Calculated properties

We ran DFT (PBEsol) on neutral Va_Co in FrCoBr3 (space group P63/mmc) (30-site supercell, all Δμ = 0 relative to the elemental phases) and found that its defect formation enthalpy ΔHf is 0.99 eV.
When neutral Va_Se in Pd2SnSe3 (space group P-3) (36-site supercell, all Δμ = 0 relative to the elemental phases) is calculated with r2SCAN meta-GGA, the defect formation enthalpy ΔHf is 1.40 eV.